Computed values

With DFT (LDA), we obtain for a neutral O vacancy (next to 2 Mg and 2 Mo) in Mg2Mo3O8 (space group P63mc) (26-atom cell) (remark: doubtful: the average over energy may be far from the value at the Fermi level itself, and can even change the other way) a density of electronic states g(E) within roughly 0.4 eV on either side of the Fermi level of 0.158 states/eV per atom.
Calculations on ZrSSe (space group P63mc) with GFN1-xTB (tight binding) (remark: doubtful: it relaxed to a cell whose proportions differ from the given one's by over 8%) yield a density of electronic states g(E) within roughly 0.4 eV on either side of the Fermi level of 0.582 states/eV per atom.